Calculated properties

KZnP (space group P6₃/mmc) / an optimally tuned hybrid (PBE-based) / tuned short-range Fock exchange fraction α 23.7 % / spatial spread of the Wannier orbital on which the hybrid functional is tuned 3.56 Å²